HSE06 gives an O vacancy plus added NH near the interface between amorphous HfO2 and the amorphous In2O3 beneath it (1.0 Å deep in a-HfO2, measured from interface 1) (remark: one site in one model; the passivant doesn't stay bonded at the defect; this method missed its lab check) a transition level above valence band of amorphous In2O3 (+1/0) of 1.63 eV.